First-principles data

[PBEsol] W5V4 [C2/m], (001) surface plane, 6.5 Å thick film: E_surf = 3.97 J m-2
[HSEsol] BiCuSF2 [Cmcm], (100) surface plane, 3.8 Å thick film (remark: doubtful: it includes the strain energy of another functional's geometry): E_surf = 0.19 J m-2